First-principles data

DFT (PBEsol) gives Y4Ga2SnGe3 (space group Cm) a formation energy of -0.76 eV per atom.
DFT-LDA predicts that substitutional Ga on the Co site (6-fold site) in Zr4Co7Ge6 (space group Im-3m) (1 in 14) has a density of states within about 0.4 eV of the Fermi level of 0.676 states/eV per atom.
r2SCAN meta-GGA gives Ca2AuCu4As3 (space group P-4m2) a lattice constant a of 4.105 Å, a lattice constant c of 10.48 Å, a density of 7.113 g/cm³, a mean distance to the nearest neighbour of 2.559 Å and a mean distance from Au to its 4 nearest neighbours of 2.548 Å.
DFT-LDA gives a (110)-oriented film of ScPt2In (about 7 Å thick, with Al for the outermost In) (remark: doubtful) a density of states within about 0.2 eV of the Fermi level of 0.383 states/eV per atom.
SCAN+rVV10 gives the (11-20) surface plane of SrPtO3 (space group R-3) (11.1 Å film) an electron affinity of 3.81 eV.
DFT (PBEsol) gives Cs2AcBiTe4 (space group P2/m) an elastic Debye temperature of 142.4 K.
HSE06 hybrid DFT gives substitutional S on the Se site (site 1 of 3) in a sheet of W2Se3Te (8.33% S) a calculated widest gap near the Fermi level of 0.307 eV and a calculated gap between filled and empty levels of 0.307 eV.
PET-OMAD-S (machine-learned potential) predicts that Zn2GeSe4 (space group I-42d) has a formation energy of -0.38 eV per atom.